Simulation summary

1. gaseous SiCl2(PH3), name: dichloro(phosphine)silicon: ωB97M-V//ωB97X-D3(BJ) Si-centred 3p character of the orbital holding the additional electron in the fragmented anion 78 %, Cl-centred 3p character of the orbital holding the additional electron in the fragmented anion 12 %, root-mean-square radius of the orbital occupied by the excess electron in the dissociated anion 2.1 angstrom